Computed values

[HSE] monoclinic Ga2O3, Ba-on-Ga substitution (BaGa), fourfold-coordinated (tetrahedral) Ga site, net charge -1 (remark: its small supercell probably lowers the symmetry): distance from Ba to O (the 3 nearest O) = 2.31 Å, stretching force constant between Ba and O (the 3 nearest O) = 9.4 eV/Å², distance from Ba to O (the 4th nearest O) = 2.36 Å, stretching force constant between Ba and O (the 4th nearest O) = 8.2 eV/Å²